Simulation summary

DFT (r2SCAN) predicts that tetragonal SnCu4Ba2Ge3 (P-4m2) has a perceptual lightness L* of 72, a CIELAB red-green coordinate a* of 6, a CIELAB b* of 11 and a metric chroma C*ab of 12.
DFT (r2SCAN) predicts that tetragonal InPd9Nb2 (P4/mmm) has a net magnetic moment μ of 0.0 Bohr magnetons per atom.
r2SCAN+rVV10 gives monoclinic KN2SO2F5 (P2_1/m) a heat of formation of -1.3 eV per atom.
DFT (r2SCAN) predicts that monoclinic Au2CeGe2 (C2/m) has a size of the spin moment per cerium atom with spin-orbit interaction included of 1.03 Bohr magnetons.
DFT (r2SCAN) gives monoclinic Cu2NiY2 (C2/m) a bulk modulus B of 64 GPa.
DFT (r2SCAN) predicts that orthorhombic Ni2CoMo (Cmcm) has a V/N of 12 Å³/atom.
DFT (r2SCAN) gives orthorhombic OsTaZr (Imma) a zirconium 4d occupation number per atom of 3.0, an occupied Zr 4d band center relative to the Fermi level of -2.06 eV, a tantalum 5d occupation number per atom of 4.0, an occupied Ta 5d band center relative to the Fermi level of -2.51 eV, an osmium 5d occupation number per atom of 6.9 and an occupied Os 5d band center relative to the Fermi level of -3.03 eV.
r2SCAN shifted to the HSE06 gap gives monoclinic MoB2O6 (C2) a long-wavelength limit of the optical refractive index n∞ of 2.01, a clamped-ion dielectric permittivity ε(∞) of 4.03, a 589 nm refractive index of 2.07, a birefringence Δn at long wavelengths of 0.114, a Δn at 589 nm of 0.135 and an Abbe number Vd of 23.
DFT (r2SCAN) predicts that hexagonal Cu2Sr2SbAs (P-6m2) has an arsenic 4s occupation number per atom of 1.7, an occupied As 4s band center relative to the Fermi level of -11.47 eV, an arsenic 4p occupation number per atom of 4.7 and an occupied As 4p band center relative to the Fermi level of -3.31 eV.
r2SCAN+U shifted to the HSE06 gap gives FeF3 (P6/mmm) an energy at which direct absorption first reaches 1 per micrometre of 5.11 eV, a calculated energy difference ΔE (absorption onset minus band gap) of 0.07 eV, an energy at which direct absorption first reaches 10 per micrometre of 5.82 eV, a direct optical absorption coefficient α at λ = 589 nm of 0.00 per μm and a theoretical maximum power conversion efficiency of a 0.5 μm thick solar cell from direct absorption of 0.0 %.
DFT (r2SCAN) predicts that monoclinic PdAcKO3 (C2/m) has a DOS effective mass md* of the conduction band of 1.7 m₀, a NC (300 K) of 5.8e+19 per cm³, a CB1–CB2 separation of 0.10 eV, an effective hole mass of 3.4 m₀, a hole DOS mass mdh of 6.6 m₀ and an effective DOS Nv (T = 300 K) of 4.2e+20 per cm³.
DFT (r2SCAN) gives tetragonal Zn5Au4Cu (P4/mmm) a nearest-neighbour bond length d(Cu–Zn) of 2.58 Å and a nearest-neighbour bond length d(Au–Zn) of 2.71 Å.
hybrid DFT (HSE06) predicts that tetragonal WNa3H8 (I-42m) has a calculated electronic band gap of 2.6 eV.
r2SCAN+rVV10 predicts that rhombohedral SnLa2Te (R-3m) has a heat of formation of -1.4 eV per atom.
DFT (r2SCAN) predicts that orthorhombic IrNa3O4 (Cmmm) has an electron effective mass along the c axis of 5.9 m₀ and an electron effective mass along [100] of 31 m₀.
DFT (r2SCAN) gives tetragonal Pd9TaSc2 (P4/mmm) a ρλ along the worst axis of 32.6 ×10⁻¹⁶ Ω m².